Calculated properties

Carbon at the oxygen position in monoclinic hafnium(IV) oxide (substitutional on Wyckoff letter e (multiplicity 4), CN(Hf) = 3, CN(O) = 1, overall mean neighbour distance 2.19 Å) was studied in r2SCAN (remark: this charge state isn't settled), where its QTAIM charge of the C atom with the defect in the +6 charge state equals 2.34 e.
Interstitial C in Ga7AlAs8 [F-43m] (an ordered alloy) was studied in r2SCAN, where its QTAIM charge of the C atom with the defect in the +1 charge state equals -1.45 e, its QTAIM charge of the C atom with the defect in the 0 charge state equals -1.49 e and its QTAIM charge of the C atom with the defect in the -1 charge state equals -1.49 e.
Within r2SCAN, carbon at the tin position in Zn2SnO4 (dizinc stannate) [P4122, No. 91] is found to have a QTAIM charge of the C atom with the defect in the 0 charge state of 2.32 e.